We ran r²SCAN on CdHg2Zn2Te5 (Imm2, #44) and found that its formation energy from the elements is -0.41 eV per atom.

When HfTi2 (C2/m, #12) is calculated with r²SCAN (remark: doubtful: it includes the strain energy of another functional's geometry), the formation energy from the elements is 0.03 eV per atom.

When LiBaB3S6 (Cc, #9) is calculated with GGA-PBE, the formation energy from the elements is -0.94 eV per atom.

We ran GGA-PBE on Sc2GaN3 (P-3m1, #164) (remark: doubtful: it includes the strain energy of another functional's geometry) and found that its formation energy from the elements is -1.26 eV per atom.

We ran PET-OMat-S+D3(BJ) (machine-learned potential) on Ga8Te2SeS5 (P3m1, #156) and found that its formation energy from the elements is -0.55 eV per atom.

We ran LDA on Ag2F (P-3m1, #164) and found that its formation energy from the elements is -0.77 eV per atom. As measured, it has a formation enthalpy of -211 kJ/mol (298.15 K).

We ran MACE-MPA-0+D3(BJ) (machine-learned potential) on Mg2Ge3O8 (C2/m, #12) and found that its formation energy from the elements is -2.24 eV per atom.

We ran PET-MAD-S 1.6 (machine-learned potential) on TiMoN (I4_1md, #109) and found that its formation energy from the elements is -0.97 eV per atom.

When Li4BaP2 (I4_1/amd, #141) is calculated with GGA-PBEsol, the formation energy from the elements is -0.68 eV per atom.

We ran LDA on SnMoS4 (Pmmn, #59) (remark: doubtful: it includes the strain energy of another functional's geometry) and found that its formation energy from the elements is -0.49 eV per atom.

We ran r2SCAN+D3(BJ) on Ga3AlAs4 (Pm, #6) (remark: doubtful: it includes the strain energy of another functional's geometry) and found that its formation energy from the elements is -0.47 eV per atom.

We ran GGA-PBEsol on 2H-WTe2 (remark: doubtful: it includes the strain energy of another functional's geometry) and found that its formation energy from the elements is -0.09 eV per atom. When WTe2 (Pmn21) is measured, the formation enthalpy is -38 kJ/mol (single crystal, 298.15 K, fluorine combustion calorimetry).

We ran GGA-PBE on RhCoNi3 (Imm2, #44) (remark: doubtful: it includes the strain energy of another functional's geometry) and found that its formation energy from the elements is 0.04 eV per atom.

We ran GGA-PBE on PbSn4Se5 (I4/mmm, #139) and found that its formation energy from the elements is -0.46 eV per atom.

We ran GGA-PBEsol on CsRb3O4 (C2, #5) and found that its formation energy from the elements is -1.10 eV per atom.

We ran r2SCAN+SOC on Mg2Zn2S3Se (P3m1, #156) (remark: doubtful: it includes the strain energy of another functional's geometry) and found that its formation energy from the elements is -1.28 eV per atom.

When Cr3S4 (C2/m, #12) is calculated with PET-OMat-S (machine-learned potential) (remark: not the ground state), the formation energy from the elements is -0.68 eV per atom. Experiment gives it a formation enthalpy of -599.2 kJ/mol (brezinaite, 298.15 K).

When In2AlP3 (Cc) is calculated with GGA-PBEsol, the formation energy from the elements is -0.32 eV per atom.

We ran rVV10 on ZrSnS2Se2 (Pm) (remark: doubtful: it includes the strain energy of another functional's geometry) and found that its formation energy from the elements is -0.87 eV per atom.

When In2Ga2AlAs5 (R3m, #160) is calculated with GGA-PBEsol, the formation energy from the elements is -0.27 eV per atom.

When MgZn4SSe4 (R3m, #160) is calculated with PET-OMat-S+D3(BJ) (machine-learned potential), the formation energy from the elements is -0.80 eV per atom.

We ran LDA on In2SeS (Pmn2_1, #31) (remark: doubtful: it includes the strain energy of another functional's geometry) and found that its formation energy from the elements is -0.52 eV per atom.

We ran RPBE on CoNiAlIn (I4/mmm, #139) (remark: doubtful: it includes the strain energy of another functional's geometry) and found that its formation energy from the elements is -0.16 eV per atom.

When a freestanding sheet of Bi6Te6SeS2 is calculated with GGA-PBEsol, the formation energy from the elements is -0.26 eV per atom.